Calculated properties

- NiCoMnF₆ (#102): r2SCAN+U shear modulus 34.8 GPa, Young's modulus 94.7 GPa, Poisson ratio 0.36, density 4.42 g/cm³, hydrostatic bulk modulus 110 GPa, universal anisotropy index 3.0
- MnFeF₄ (#14): r2SCAN+U electron mass (along [101]) 0.50 m_e, electron mass (along [10−1]) 0.55 m_e, electron mass (along b) 0.55 m_e
- BaSrCuZn (R3m): r2SCAN+rVV10 bulk modulus 20 GPa
- Y₂ScTe₃ (#71): r2SCAN+rVV10 calculated band gap with spin-orbit coupling 0.00 eV
- Bi3TeBr7 (P3m1): r2SCAN+rVV10 energy above hull 14 meV/atom, cohesive energy 2.59 eV/atom, density 5.62 g/cm³, formation energy with spin-orbit coupling -0.641 eV/atom
- Na₃Sc₂PuSe₆ (#12): r2SCAN field gradient Vzz (Sc) 0.107 ×10²¹ V/m², field gradient's asymmetry (Sc) 0.05, quadrupole coupling size (Sc) 0.571 MHz, highest NQR line (Sc) 0.122 MHz
- FePt₃Cu (#15): r2SCAN calculated band gap 0.00 eV
- BaPd₂F₆ (#139): r2SCAN shifted to the HSE06 gap calculated onset above band gap 0.00 eV, onset of direct absorption at 10 per μm 2.62 eV, direct absorption at 589 nm 0.00 per μm, efficiency of an ideal solar cell 0.5 μm thick by direct absorption 10.4 %
- La3Ir2PtZn3 (P-62m): r2SCAN states at the Fermi level 0.52 per eV per atom
- Sr₂NbO₃N (#63): r2SCAN mean Bader charge (Sr) 1.58 e, mean Bader charge (Nb) 2.67 e, mean Bader charge (O) -1.40 e, mean Bader charge (N) -1.63 e
- LaTiGe (#139): r2SCAN states at the Fermi level 0.48 per eV per atom
- Y₃Ni₄Ge₂Si₂ (#71): r2SCAN field gradient Vzz (Ni) -2.75 ×10²¹ V/m², field gradient's asymmetry (Ni) 0.38, quadrupole coupling size (Ni) 10.8 MHz, highest NQR line (Ni) 5.50 MHz, field gradient Vzz (Ge) 9.51 ×10²¹ V/m², field gradient's asymmetry (Ge) 0.94
- AcI₂Br (#63): r2SCAN+rVV10 mean Bader charge (Ac) 2.08 e, mean Bader charge (I) -0.68 e, mean Bader charge (Br) -0.73 e
- Sc₂GaAl₂ (#38): r2SCAN mean Bader basin volume (Sc) 12.4 Å³, mean Bader basin volume (Ga) 25.4 Å³, mean Bader basin volume (Al) 20.8 Å³
- CsKCuBr₄ (#11): r2SCAN+rVV10 electron effective mass 2.80 m_e
- YSc₂S₄ (#63): HSE06 calculated band gap 0.00 eV
- CuZn(SO₄)₂ (#14): r2SCAN volume 11.5 Å³/atom
- Na₃PmBi₂Te₆ (#12): r2SCAN+rVV10 shifted to the HSE06 gap (remark: 4f levels left out) calculated onset above band gap 0.20 eV, onset of direct absorption at 10 per μm 2.50 eV, direct absorption at 589 nm 0.00 per μm, efficiency of an ideal solar cell 0.5 μm thick by direct absorption 12.3 %
- CaZn₂ (#191): r2SCAN mean Bader basin volume (Ca) 14.6 Å³, mean Bader basin volume (Zn) 24.9 Å³
- Cs₃CaCu₂F₉ (#164): r2SCAN site moments (Cu) 0.77 μB
- C₁₆H₁₄CuIN₂S₃ (#2): r2SCAN+rVV10 shear modulus 4.4 GPa, Young's modulus 11.7 GPa, Poisson ratio 0.34, density 2.00 g/cm³, hydrostatic bulk modulus 9.7 GPa, universal anisotropy index 3.5
- ZnN₄H₈Te (#4): r2SCAN+rVV10 electrons per atom (filled shells, Te 5s) 1.9, band centre from the valence band top (filled shells, Te 5s) -9.81 eV, electrons per atom (filled shells, Te 5p) 5.2, band centre from the valence band top (filled shells, Te 5p) -0.90 eV
- RbLa₂CuS₄ (#63): r2SCAN+rVV10 electrons per atom (filled shells, Rb 4p) 6.0, band centre from the valence band top (filled shells, Rb 4p) -10.50 eV, electrons per atom (filled shells, La 5d) 1.8, electrons per atom (filled shells, La 4f) 0.2, band centre from the valence band top (filled shells, La 4f) -1.67 eV, electrons per atom (filled shells, Cu 3d) 9.7
- MgAu₂In (#10): r2SCAN states at the Fermi level 0.30 per eV per atom